transition-state theory on r²SCAN+rVV10 (no better than guessing on published processes) gives the initial uptake of tricarbonyl(trimethylenemethane)ruthenium after the inhibitor (dimethylamino)trimethylsilane (100 Pa; a layer with a one-molecule gap in each cell wherever it stays) on clean molybdenum (110) versus OH-terminated amorphous SiO2 (4.1 OH/nm²) (p_precursor = 10 Pa) (remark: this method missed its lab check on sticking probabilities; first steps on ideal surfaces, not a film's selectivity; one patch of a glass that a learned potential made; the limits are for a further step that takes 1 s or no time; the reference surface relaxed to a lower form; the slab has a lower form; this approach missed its lab check on selectivity; uptake on Mo(110) may be too high; uptake on SiO2 is rough) a lower limit of log10 of the uptake rate on Mo(110) over that on SiO2 (250 °C) of 15.7 and a upper limit of log10 of the uptake rate on Mo(110) over that on SiO2 (250 °C) of 17.4.